Calculated properties

Crystal & Space group & System & Theory & Result \\
\hline
bismuth arsenate & C2/c & - & hybrid DFT (HSE06) & calculated direct band gap 3.95 eV \\
Cu2TeSe3 & P63cm & - & r2SCAN+rVV10 & theoretical density 5.60 g cm⁻³; energy above the convex hull of competing phases 99 meV/atom; atomisation energy per atom 3.18 eV/atom \\
Co2FeMn4 & P4/nmm & - & DFT (r2SCAN) & volume 13 Å³/atom \\
KIr2Sb2 & I4/mmm & no spin & DFT (r2SCAN) & volume 25 Å³/atom \\
Ni3Mo2Si & R-3m & - & DFT (r2SCAN) & B0 267 GPa \\
Zn2Li3SbO6 & C2/m & - & hybrid DFT (HSE06) & calculated VBM–CBM gap 4.5 eV \\
InLi5O4 & C2/m & - & DFT (r2SCAN) & calculated direct band gap 4.13 eV \\
Mn3CuRbS4 & P2/m & - & DFT (r2SCAN) & total magnetic moment per atom 0.0 μB/atom \\